DFT results

Compound  System  Theory  Remark  Zr 3d5/2 BE shift from the substrate signal [eV]
bare monoclinic ZrO2(-111)  surface Zr atom (bonded to 6 O, and to O of the adsorbate; 1.4 Å below the adsorbate-free surface's top heavy atom; one of 2 alike) beside intact adsorbed O3, coverage 0.75 per nm²  HSE06 ΔSCF on r2SCAN+rVV10 geometries  its lab check passed, but had no case like this; less sure for a transition metal in a compound  -0.02